amorphous HfO2 with 6.7 F per nm², O atom (bonded to O and 2 Hf of the surface) of adsorbed atomic O, coverage 0.84 per nm² | PBEsol ΔSCF on r²SCAN+rVV10 geometries (remark: its lab check passed, but had no case like this; one small patch, and a learned potential made the glass; the surface is metastable, as it has a lower form; a bond of the surface opens; less sure, as electrons probably drifted into a level that the hole pulls down) | O 1s binding energy (referenced to the vacuum level of the adsorbate-free surface, calibrated to one measured line): 537.85 eV | ΔBE(O 1s) vs. the substrate peak: 2.07 eV